DFT results

| Compound | Theory | Lattice thermal conductivity along the a axis at 300 K from the Boltzmann transport equation with r2SCAN [W/(m K)] | Phonon thermal conductivity along b at 300 K from r²SCAN Boltzmann transport calculations [W/(m K)] | κ_L,c(300 K) from DFT (r2SCAN) + phonon BTE [W/(m K)] | MFP below which phonons contribute 50% of κ_lat at 300 K (r²SCAN, BTE) [nm] | Average LTC at 300 K excluding isotope scattering, from r2SCAN Boltzmann transport calculations [W/(m K)] | Proportion of heat-carrying phonon scattering due to four-phonon interactions in an r2SCAN BTE calculation at 300 K [%] | experimental value |
|---|---|---|---|---|---|---|---|---|
| YAP (yttrium monoaluminate) | r2SCAN+rVV10 | 10.37 | 13.01 | 12.58 | 83.3 | 12.02 | 3.6 | thermal conductivity 11 W/(m K) (orthorhombic) |